DFT results

compound & symmetry & system & method & d(Co–Fe) of the most stretched bond at tensile strain ε = 12.5% [Å] & d(Co–Fe) of the most stretched bond at tensile strain ε = 15% [Å] & d(Co–Fe) of the most stretched bond at tensile strain ε = 17.5% [Å] \\
\hline
CoFe & Pm-3m & in tension along [111], other stresses relaxed & DFT-PBEsol & 2.730 & 2.790 & 2.851 \\